With GGA-PBEsol, we obtain for the (11-20) surface of Ba6Pd2Zn [P-31m] (15.7 Å film) a work function of 2.29 eV.
With DFT-LDA, we obtain for a film with its surfaces parallel to the (112̄0) planes of Au₂BaMg (thickness ≈ 14 Å, indices referred to the ordered cell, Ag substituted for the outermost Au) a density of states within about 0.2 eV of the Fermi level of 0.531 states/eV per atom.
Calculations on the Ta_{Nb} defect (6-fold site) in CaNb₃O₆ [Immm] (on 1 of 12 sublattice sites) with v2-sregTM yield a density of states within about 0.4 eV of the Fermi level of 0.364 states/eV per atom.
With HSE12, we obtain for the (100) facet of Cd₄PbTe₅ [Imm2] (9.2 Å thick film) a calculated smallest direct gap of 2.154 eV.
With HSE, we obtain for the C_{N} defect (site 2 of 5) in N₈Ti₅Zr₃ [F222] (on 1 of 16 sublattice sites) a density of states within about 0.4 eV of the Fermi level of 0.325 states/eV per atom.
Calculations on Ge₆Mo₂Ti [C222] with optB88-vdW yield a density of states within about 0.4 eV of the Fermi level of 0.416 states/eV per atom.
Calculations on the (101) surface of Cr3B2 [P4/mbm] (6.3 Å film) with r²SCAN (remark: doubtful) yield a work function of 4.16 eV.
With PBEsol+DMFT, we obtain for a (0001) film of Mg6Ir2Rh (about 8 Å thick (on the ordered crystal's own axes)) a calculated band gap of 0.00 eV.
With GGA-PBEsol, we obtain for NdTlS2 [R-3m] a largest spin moment on one atom of 2.887 μB.
With SCAN, we obtain for the (100) surface of RbO4Br [Pnma] (14.1 Å film) an ionization potential of 7.24 eV.
With rVV10, we obtain for Te2As2S [C2/m] a lattice constant a of 6.918 Å, a lattice constant b of 3.988 Å, a lattice constant c of 9.992 Å, a density of 5.412 g/cm³, a mean distance to the nearest neighbour of 2.816 Å and a mean distance from As to its 6 nearest neighbours of 2.822 Å.
Calculations on FeNb₂V [P4/mmm] with PBEsol+DMFT yield a calculated band gap of 0.00 eV.
With HISS, we obtain for Mg₂₅Mn₂Se₂₇ [R3m] (large pair separation) (remark: doubtful: it includes the strain energy of another functional's geometry) an interaction energy of the pair (negative for attraction) of -0.001 eV.
With GGA-PBEsol, we obtain for the (110) facet of As₂InK₂Li [Cmce] (9.9 Å thick film) a surface energy of 0.50 J/m2.
Calculations on Al₅Co₄Pd [P4/mmm] with DFT-LDA yield a density of states within about 0.2 eV of the Fermi level of 0.387 states/eV per atom.
Calculations on the neutral Cu_{Ga} defect (5-fold site) in CuGa₃Pd₄Y₂ [P4̄m2] (40-site supercell, all Δμ = 0 relative to the elemental phases) with SevenNet-0 (machine-learned potential) yield a formation energy of 1.19 eV.